Simulation summary

- orthorhombic MgGeN2 (Pna21), Co substituting for Ge, 25% Co: LDA net spin magnetic moment per cell 1 Bohr magnetons, max. atomic spin moment ms 0.716 Bohr magnetons
- monoclinic Ge1 Hf1 O4 (C2/c, monoclinic), P at the O position (P_O), 1/16 substitution: r2SCAN lattice parameter a 6.898 Å, lattice constant b 10.64 Å, lattice constant c 4.873 Å, average distance from the dopant site to its nearest neighbor 2.194 Å, volumetric strain based on volume per atom 5.602 %